According to r2SCAN meta-GGA, Ta2NbPd6Al3 (space group Cmmm) has a ΔH_f of -0.61 eV atom⁻¹. According to r2SCAN+SOC, Ti2TaWN2 (space group P4mm) has a DOS within ~0.2 eV of E_F of 0.831 states/eV per atom. At the r2SCAN meta-GGA level, sodalite-type MgO shows a crystallographic density D_x of 2.327 g/cm³, a nearest-neighbor distance averaged over all atoms of 1.968 Å, a unit cell dimension a of 5.567 Å and an average Mg-site bond length (4 nearest neighbors) of 1.968 Å. In experiments on MgO (rock salt, Fm-3m), the density is 3.584 g/cm³ (298 K, X-ray density). According to DFT-LDA, Ba3PtAu2Sb3 (space group R32) (on the lattice of Ba3PtAu2As3) has a DOS within ~0.2 eV of E_F of 0.203 states/eV per atom. At the HSE06 hybrid DFT level, KAu3S2 (space group P-3m1) shows a calculated E_g (direct) of 2.997 eV. According to DFT (PBEsol), Mg2Y3Sc (space group P4/mmm) has a DOS within ~0.2 eV of E_F of 1.455 states/eV per atom. At the DFT (PBEsol) level, VRhSn (space group F-43m) shows a volume per atom of 17.8 Å³ per atom. According to MACE-MPA-0 (machine-learned potential), Ti3Pd5 (space group P4/mmm) ((001) plane strained biaxially by +1.5%) has a lowest zone-center optical phonon frequency (negative if imaginary) of 57.47 cm-1. According to HSE06 hybrid DFT, AlSiP (space group P3m1) ((0001) plane strained biaxially by -1.5%) has a calculated bandgap of 1.53 eV. According to WC, Re2CoGa (space group F-43m) has a DOS within ~0.2 eV of E_F of 0.488 states/eV per atom, a mean magnitude of the group velocity on the Fermi surface of 2.984 10⁵ m/s, a spin polarization P close to the Fermi level of 8.83 % and a maximum site-projected spin moment of 1.283 μ_B. At the vdW-DF-cx level, CsVS2 (space group C2/c) (remark: doubtful: it includes the strain energy of another functional's geometry) shows a ΔH_f of -1.20 eV atom⁻¹. At the rev-vdW-DF2 level, RbNa2BN2 (space group I4/mmm) shows a shear modulus (VRH average) of 17.30 GPa, a Hill-averaged Young's modulus of 46.01 GPa, an elastic constant C11 of 80.20 GPa, an elastic constant C12 of 23.14 GPa and an elastic constant C13 of 32.83 GPa.